Calculated properties

Mg3O7Sn2 (space group Cmc21) by DFT (r2SCAN) → bulk modulus B 161 GPa
MgMn2O6Zn (space group R3) by r²SCAN+U → F_vib including zero-point energy at 50 K 76 meV atom⁻¹, F_vib including zero-point energy at 100 K 75 meV atom⁻¹, F_vib including zero-point energy at 200 K 69 meV atom⁻¹, F_vib including zero-point energy at 298 K 57 meV atom⁻¹, F_vib including zero-point energy at 600 K -15 meV atom⁻¹, F_vib including zero-point energy at 1000 K -164 meV atom⁻¹
double perovskite Ba2MoNiO6 by r²SCAN+U → mean force-constant self-term for Ba 119 N/m, mean force-constant self-term for Ni 149 N/m, mean force-constant self-term for Mo 555 N/m, mean force-constant self-term for O 181 N/m
AlSn3Zr5 (space group P63/mcm) by DFT (r2SCAN) → energy below which phonons contribute half of the electrical resistivity at 77 K 11 meV